formula & space group & case & method & remark & result \\
\hline
(101)-oriented tetragonal Sc5Si3 surface & I4/mcm & t_film = 7.1 Å & DFT-r2SCAN & - & mean distance to the nearest neighbour 2.702 Å; distance between the film's outermost nuclei 5.897 Å; shortest distance between two atoms 2.629 Å \\
tetragonal La2Y2Sb3Bi & I4/mmm & - & DFT-HSE06 & doubtful: it includes the strain energy of another functional's geometry & energy of formation -1.37 eV/atom \\